Q: What does r2SCAN meta-GGA give for BiGaSe3O9 (space group P212121)?
A: The electrons per atom (filled shells, Bi 6s) is 1.8, the band centre from the valence band top (filled shells, Bi 6s) is -8.03 eV, the electrons per atom (filled shells, Bi 6p) is 1.3, the band centre from the valence band top (filled shells, Bi 6p) is -3.70 eV, the electrons per atom (filled shells, Ga 4s) is 0.5 and the band centre from the valence band top (filled shells, Ga 4s) is -6.76 eV.

Q: What does r2SCAN meta-GGA give for Th2Ni7 (space group R-3m)?
A: The resistivity times mean free path along worst axis is 26.2 ×10⁻¹⁶ Ω m² and the spin polarisation of current is 18 %.

Task: estimate the r2SCAN meta-GGA result for Ga8Ag3 (space group Pm-3m).
Answer: permittivity at 633 nm (ε1) -30 and permittivity at 633 nm (ε2) 20

Q: What does HSE06 hybrid DFT give for SnPt2CaSi (space group P4/nmm)?
A: The calculated band gap is 0.00 eV.

Task: estimate the r2SCAN meta-GGA result for CuTiVS4 (space group Pmma).
Answer: field gradient Vzz (V) -1.20 ×10²¹ V/m², field gradient's asymmetry (V) 0.60, quadrupole coupling size (V) 1.51 MHz and highest NQR line (V) 0.310 MHz

Q: What does r2SCAN meta-GGA give for Ti4PSe5 (space group C2/m)?
A: The wavelength (dip in reflectance) is 440 nm and the reflectance (dip in reflectance) is 30 %.

Task: estimate the r2SCAN meta-GGA result for Sn2Pd3Ca (space group C2/m).
Answer: electrons per atom (filled shells, Pd 4d) 9.4, band centre from the Fermi level (filled shells, Pd 4d) -3.12 eV, electrons per atom (filled shells, Sn 5s) 1.5, band centre from the Fermi level (filled shells, Sn 5s) -7.66 eV, electrons per atom (filled shells, Sn 5p) 2.9 and band centre from the Fermi level (filled shells, Sn 5p) -2.95 eV

Q: What does r2SCAN+rVV10 give for PbTlSeI (space group R3m)?
A: The energy above hull is 54 meV/atom, the cohesive energy is 3.05 eV/atom, the density is 7.38 g/cm³ and the formation energy with spin-orbit coupling is -0.551 eV/atom.

Q: What does r2SCAN meta-GGA give for Zn9HfMg2 (space group R-3m)?
A: The colour CIELAB (L*) is 82, the colour CIELAB (a*) is -2, the colour CIELAB (b*) is -2 and the colour CIELAB (C*) is 2.

Task: estimate the r2SCAN meta-GGA result for La2Pd4Pt2Si (space group I4/mmm).
Answer: energy of formation -0.95 eV per atom

Task: estimate the r2SCAN meta-GGA result for PdBaTeO6 (space group P312).
Answer: field gradient Vzz (Ba) -16.8 ×10²¹ V/m², field gradient's asymmetry (Ba) 0.00, quadrupole coupling size (Ba) 95.7 MHz, highest NQR line (Ba) 47.8 MHz, field gradient Vzz (Te) 4.98 ×10²¹ V/m² and field gradient's asymmetry (Te) 0.00

Q: What does r2SCAN meta-GGA give for Sc8As3NS3 (space group R-3m)?
A: The wavelength (dip in reflectance) is 670 nm and the reflectance (dip in reflectance) is 27 %.

Q: What does r2SCAN meta-GGA give for Ga3Au4CuY2 (space group P-4m2)?
A: The states at the Fermi level per eV per atom of its element (Y 4d) is 0.97, the states at the Fermi level per eV per atom of its element (Cu 3d) is 0.15, the states at the Fermi level per eV per atom of its element (Au 5d) is 0.11, the states at the Fermi level per eV per atom of its element (Ga 4s) is 0.041 and the states at the Fermi level per eV per atom of its element (Ga 4p) is 0.54.

Q: What does r2SCAN meta-GGA give for Pd4PtAu5 (space group P-1)?
A: The nearest neighbours (Pd–Pd) is 2.80 Å, the nearest neighbours (Pd–Au) is 2.81 Å, the nearest neighbours (Pt–Au) is 2.82 Å and the nearest neighbours (Au–Au) is 2.83 Å.

Task: estimate the r2SCAN meta-GGA result for V2NbS (space group Cmcm).
Answer: interband ε2 (0.5 eV) 96, interband ε2 (0.75 eV) 59, interband ε2 (1 eV) 55, interband ε2 (1.25 eV) 40, interband ε2 (1.5 eV) 31 and interband ε2 (2 eV) 26

Task: estimate the r2SCAN meta-GGA result for Ni3Ir (space group P63/mmc).
Answer: net moment 0.88 μB per atom